With DFT-PBEsol, we obtain for orthorhombic Cs2SeF2Br3Cl [Fmm2, #42] a max. Γ phonon freq. (computed cell) of 446.9 cm-1.

With hybrid DFT (HSE06), we obtain for rhombohedral ThCdNAs [R-3m, #166] (remark: doubtful: it includes the strain energy of another functional's geometry) a formation enthalpy of -1.15 eV/atom.